Calculated properties

compound  symmetry  case  method  remark  result
ordered In₀.₈₇₅Ga₀.₁₂₅P  Cm  S atom occupying a P lattice site (S_P) (site 5 of 8), 1 in 16  r2SCAN  -  lattice constant a 27.12 Å; length of lattice vector b 4.150 Å; lattice constant c 7.210 Å; doped-site bond distance d_avg, averaged over the 4 nearest neighbours 2.620 Å; relative change in mean atomic volume 0.919 %
GdVO₄  I4₁/amd  Si atom occupying an O lattice site (Si_O), 12.5% Si  PBEsol+SOC  -  net spin magnetization integrated over the cell 15.91 μB; maximum spin magnetic moment on a single atom 6.743 μB; maximum magnitude of the site-projected orbital moment 0.041 μB
K₃ZrTa₂O₉  P3̄m1  neutral interstitial O (Oᵢ), 45-atom cell, from the pure elements  PBEsol  -  E_f 1.18 eV
(110)-oriented Ir₂ZnAl surface  Fm3̄m  12.7 Å film  r2SCAN-L  doubtful: it includes the strain energy of another functional's geometry  surface energy γ 2.06 J/m²
Zr₄SnPN₂  P6̄m2  -  N12  -  electronic density of states near the Fermi level (within about 0.4 eV) 0.400 states/eV per atom
Y₃ScGa₂Se₆  Cm  -  r2SCAN  -  compression modulus 53 GPa
Ca2ZnNSb  P4/mmm  -  TM  -  volume per atom 19.8 A^3/atom
Sc₄ZrO  P1̄  -  LDA  -  electronic density of states near the Fermi level (within about 0.4 eV) 1.181 states/eV per atom
(110)-oriented Hf₂CrIn surface  P4/mmm  6.9 Å film  PBEsol  doubtful  magnetic moment 0.26 μB per atom
Zn2Cr3AlSe8  R-3m  -  MACE-MPA-0 (machine-learned potential)  -  Voigt–Reuss–Hill shear modulus 28.67 GPa; E_VRH 75.53 GPa; c11 113.3 GPa; c12 51.12 GPa; c13 43.65 GPa; c33 116.7 GPa
ScInGa₂N₄  C2/m  -  r2SCAN  -  lattice constant a 10.31 Å; length of lattice vector b 3.134 Å; lattice constant c 5.372 Å
Mg₁₂RhIn₃  P4/mmm  Pb atom occupying an In lattice site (Pb_In) (site 2 of 2), 1 in 6  PBEsol+DMFT  -  largest local d moment surviving at long times in the paramagnet 0.030 μB; highest instantaneous on-site magnetic moment of the d electrons 0.933 μB
(110)-oriented Zr₄NbZn₅ surface  P4/mmm  7.1 Å film  r2SCAN  -  work function φ 4.16 eV
ZrPd6Zn  P4/mmm  neutral Pd vacancy (site 2 of 2), 32-atom cell, from the pure elements  optPBE-vdW  doubtful: it includes the strain energy of another functional's geometry  E_f 1.41 eV
HfVO₄  C2/m  N atom occupying an O lattice site (N_O) (site 1 of 4), 1 in 24  r2SCAN+D3(BJ)  -  net spin magnetization integrated over the cell 5 μB; maximum spin magnetic moment on a single atom 0.794 μB
AgGaSTe  I2₁2₁2₁  Se atom occupying a Te lattice site (Se_Te), 1 in 8  r2SCAN  -  lattice constant a 5.849 Å; length of lattice vector b 6.254 Å; lattice constant c 11.10 Å; doped-site bond distance d_avg, averaged over the 4 nearest neighbours 2.555 Å; relative change in mean atomic volume -1.396 %
Ti₄TaRu  C2/m  -  HSE06  -  electronic density of states near the Fermi level (within about 0.2 eV) 0.728 states/eV per atom
Pt₁₁In₅  P2/m  neutral Pt vacancy (V_Pt) (site 6 of 7), 32-atom cell, Pt-rich  PET-OMat-S (machine-learned potential)  -  E_f 0.90 eV
dolomite-type MnB₂SnO₆  -  neutral Sn antisite on the Mn site (Sn_Mn), 40-atom cell  PBEsol  -  net spin magnetization integrated over the cell 15 μB; maximum spin magnetic moment on a single atom 4.332 μB
(112̄0)-oriented Sc₄InGaN₂ surface  P6̄m2  6.4 Å film  LDA  -  work function φ 3.12 eV
RuAuZn2  P4/mmm  neutral Zn vacancy, 32-atom cell  r2SCAN+SOC  -  electronic density of states near the Fermi level (within about 0.4 eV) 0.480 states/eV per atom
Ga₅AlN₂As₄  Cm  -  PET-OMat-S (machine-learned potential)  -  volume per atom 19.0 A^3/atom
(110)-oriented VRh₃Ga₂ surface  P4/mmm  4.0 Å film  r2SCAN  -  electronic density of states near the Fermi level (within about 0.2 eV) 0.937 states/eV per atom
HfSn2S2Se4  -  neutral Se vacancy (next to 2 Hf and 1 Sn) in a sheet, 27-atom cell, from the pure elements  LDA  doubtful: it includes the strain energy of another functional's geometry  E_f 1.49 eV